Calculated properties

According to r2SCAN meta-GGA, the (110) facet of In2SeS (space group Pmn21) (11.4 Å slab) has a surface energy per unit area of 0.55 J m⁻².

At the r2SCAN meta-GGA level, AlCo2Si2 (space group P-3m1) shows an a-axis lattice constant of 3.893 Å and a c of 4.584 Å.